Computed values

DFT (r2SCAN) gives a neutral Ga-on-Al antisite in ZrGaAl2 (space group I4/mmm) (36-atom cell) a D(E) averaged from about 0.4 eV below to about 0.4 eV above E<sub>F</sub> of 0.303 states/eV per atom.

DFT (LDA) gives Sn substituting for Ge in Y5Ge3C (space group P63/mcm) (16.7% Sn) a D(E) averaged from about 0.4 eV below to about 0.4 eV above E<sub>F</sub> of 0.541 states/eV per atom.

HSEsol predicts that F substituting for O (site 1 of 3) in Sr4Fe4O11 (space group Cmmm) (1 in 22) (remark: not the ground state) has a D(E) averaged from about 0.4 eV below to about 0.4 eV above E<sub>F</sub> of 0.003 states/eV per atom, a total spin moment m<sub>s</sub> of the cell of 35 μ_B and a largest atomic spin magnetic moment of 4.059 μ_B.

DFT (r2SCAN) gives neutral antisite W on the Nb sublattice (site 4 of 6) in Nb<sub>14</sub>WRh (space group Cmmm) (32 atoms/cell) a D(E) averaged from about 0.4 eV below to about 0.4 eV above E<sub>F</sub> of 1.007 states/eV per atom.

r²SCAN+rVV10 gives Au incorporated on the Ir sublattice in IrCoPt (space group I4mm) (substitution level 1/18) (remark: doubtful) a D(E) averaged from about 0.4 eV below to about 0.4 eV above E<sub>F</sub> of 0.991 states/eV per atom, a spin polarisation near the Fermi level of 0.91 %, a total spin moment m<sub>s</sub> of the cell of 0.898 μ_B and a largest atomic spin magnetic moment of 2.138 μ_B.

BEEF-vdW gives hcp Ru (space group P63/mmc) a D(E) averaged from about 0.4 eV below to about 0.4 eV above E<sub>F</sub> of 0.875 states/eV per atom.

DFT (r2SCAN) predicts that neutral H at an interstitial site in AcCoOsO<sub>6</sub> (space group P312) (27 atoms/cell) has a D(E) averaged from about 0.4 eV below to about 0.4 eV above E<sub>F</sub> of 0.230 states/eV per atom, a spin polarisation near the Fermi level of 92.85 %, a total spin moment m<sub>s</sub> of the cell of 7 μ_B and a largest atomic spin magnetic moment of 1.354 μ_B.

hybrid DFT (HSE06) predicts that Zn incorporated on the Mo sublattice in delta1-MoN (12.5% Zn-doped) has a D(E) averaged from about 0.4 eV below to about 0.4 eV above E<sub>F</sub> of 0.315 states/eV per atom.

DFT (PBEsol) predicts that Al incorporated on the Zn sublattice in PtAu<sub>2</sub>Zn (space group P4mm) (substitution level 1/8) has a D(E) averaged from about 0.4 eV below to about 0.4 eV above E<sub>F</sub> of 0.309 states/eV per atom.

r²SCAN+rVV10 predicts that Co incorporated on the Al sublattice in Cu2Sb-type MnAlGe (12.5% Co-doped) has a D(E) averaged from about 0.4 eV below to about 0.4 eV above E<sub>F</sub> of 0.353 states/eV per atom, a spin polarisation near the Fermi level of 16.10 %, a total spin moment m<sub>s</sub> of the cell of 19.92 μ_B and a largest atomic spin magnetic moment of 2.583 μ_B.

hybrid DFT (HSE06) predicts that NbCo2Sn (space group Pmma) has a D(E) averaged from about 0.4 eV below to about 0.4 eV above E<sub>F</sub> of 0.302 states/eV per atom, a spin polarisation near the Fermi level of 83.23 % and a largest atomic spin magnetic moment of 1.592 μ_B.

DFT (PBEsol) predicts that LaIrCoO<sub>6</sub> (space group P312) has a D(E) averaged from about 0.4 eV below to about 0.4 eV above E<sub>F</sub> of 0.611 states/eV per atom, a spin polarisation near the Fermi level of -10.79 % and a largest atomic spin magnetic moment of 0.819 μ_B.

MS0 gives corundum-type Ti<sub>2</sub>O<sub>3</sub> (space group R-3c) a D(E) averaged from about 0.4 eV below to about 0.4 eV above E<sub>F</sub> of 0.436 states/eV per atom.

DFT (LDA) gives Ca<sub>2</sub>Zn<sub>2</sub>Bi<sub>3</sub> (space group P-1) a D(E) averaged from about 0.4 eV below to about 0.4 eV above E<sub>F</sub> of 0.198 states/eV per atom.

DFT (r2SCAN) predicts that Hf substituting for Zr in Ti3Zr2C2N3 (space group C2/m) (16.7% Hf) has a D(E) averaged from about 0.4 eV below to about 0.4 eV above E<sub>F</sub> of 0.311 states/eV per atom.

AM05 predicts that Hf incorporated on the Zr sublattice in Mg<sub>3</sub>Zr<sub>2</sub> (space group R-3m) (substitution level 1/14) has a D(E) averaged from about 0.4 eV below to about 0.4 eV above E<sub>F</sub> of 0.787 states/eV per atom.

rMS-RPBEl gives Pd<sub>5</sub>AuAl<sub>6</sub> (space group P2/m) a D(E) averaged from about 0.4 eV below to about 0.4 eV above E<sub>F</sub> of 0.269 states/eV per atom.

DFT (PBEsol) gives Be incorporated on the Fe sublattice in Heusler FeCo<sub>2</sub>Ga (substitution level 1/8) a D(E) averaged from about 0.4 eV below to about 0.4 eV above E<sub>F</sub> of 0.508 states/eV per atom, a spin polarisation near the Fermi level of -2.39 %, a total spin moment m<sub>s</sub> of the cell of 34.35 μ_B and a largest atomic spin magnetic moment of 2.749 μ_B.

DFT (r2SCAN) predicts that La2FeIn8 (space group P4/mmm) (remark: not the ground state) has a D(E) averaged from about 0.4 eV below to about 0.4 eV above E<sub>F</sub> of 0.492 states/eV per atom, a spin polarisation near the Fermi level of -12.95 % and a largest atomic spin magnetic moment of 2.631 μ_B.

rVV10 predicts that Si substituting for As in Sb4AsTe7 (space group P-3m1) (1 in 4) has a D(E) averaged from about 0.4 eV below to about 0.4 eV above E<sub>F</sub> of 0.356 states/eV per atom.

HSE12s predicts that MgAuBiTe<sub>3</sub> (space group P2<sub>1</sub>/m) has a D(E) averaged from about 0.4 eV below to about 0.4 eV above E<sub>F</sub> of 0.188 states/eV per atom.

DFT (PBEsol) predicts that Nb incorporated on the Ta sublattice (site 1 of 2) in Ta<sub>2</sub>MoSi<sub>2</sub>C<sub>5</sub> (space group P3m1) (25% Nb-doped) has a D(E) averaged from about 0.4 eV below to about 0.4 eV above E<sub>F</sub> of 0.444 states/eV per atom.

DFT (PBEsol) gives Cd substituting for Ga in NbPt9Ga2 (space group P4/mmm) (1 in 4) a D(E) averaged from about 0.4 eV below to about 0.4 eV above E<sub>F</sub> of 0.486 states/eV per atom.

DFT (r2SCAN) predicts that Sn3Ge7Si6 (space group Cm) has a D(E) averaged from about 0.4 eV below to about 0.4 eV above E<sub>F</sub> of 0.047 states/eV per atom.

WC gives Cd incorporated on the Pd sublattice in PdAuAgIn (space group I-4m2) (12.5% Cd-doped) a D(E) averaged from about 0.4 eV below to about 0.4 eV above E<sub>F</sub> of 0.340 states/eV per atom.

LDA (VWN) gives Ti<sub>4</sub>GeC<sub>2</sub>Bi (space group P-6m2) a D(E) averaged from about 0.4 eV below to about 0.4 eV above E<sub>F</sub> of 0.622 states/eV per atom.

OFR2 predicts that La<sub>2</sub>Mn<sub>3</sub>RhP<sub>4</sub> (space group P-4m2) has a D(E) averaged from about 0.4 eV below to about 0.4 eV above E<sub>F</sub> of 0.804 states/eV per atom.

DFT (PBEsol) predicts that a neutral O vacancy defect (next to 1 Ta and 1 Ti) in Sr<sub>4</sub>TaTi<sub>3</sub>O<sub>12</sub> (space group Im-3m) (40 atoms/cell) has a D(E) averaged from about 0.4 eV below to about 0.4 eV above E<sub>F</sub> of 0.225 states/eV per atom.

DFT (r2SCAN) gives a neutral Ir vacancy in Ru2IrCuAl4 (space group P4/mmm) (32-atom cell) a D(E) averaged from about 0.4 eV below to about 0.4 eV above E<sub>F</sub> of 0.288 states/eV per atom.

DFT (PBEsol) gives Zr incorporated on the Mo sublattice in alpha-MoB<sub>2</sub> (space group P6/mmm) (substitution level 1/18) a D(E) averaged from about 0.4 eV below to about 0.4 eV above E<sub>F</sub> of 0.474 states/eV per atom.

DFT (r2SCAN) gives a neutral Al vacancy in LaPd2Al3 (space group P6/mmm) (36-atom cell) a D(E) averaged from about 0.4 eV below to about 0.4 eV above E<sub>F</sub> of 0.471 states/eV per atom.

r²SCAN+SOC gives Sr incorporated on the Ba sublattice (12-fold site) in Ba<sub>4</sub>As (space group R-3m) (substitution level 1/28) a D(E) averaged from about 0.4 eV below to about 0.4 eV above E<sub>F</sub> of 1.031 states/eV per atom.